karelianite (V2O3) was studied in DFT (LDA), where its enthalpy of formation equals -2.64 eV per atom. In experiments on it, the formation enthalpy is -296 kcal/mol, or -2.57 eV/atom (298 K). FeCo7 in Cmm2 (+1% axial strain in the [010] direction) was studied in EAM (force field), where its mean atomic volume equals 11.2 Å3/atom.